formula & system & method & remark & maximum total electron ionization cross section σ_max [Å²] \\
\hline
gaseous TeCl3 & name: tellurium trichloride & binary-encounter-Bethe (BEB) theory on G0W0 levels//ωB97X-D3(BJ) & this method missed its lab check & 15.4 \\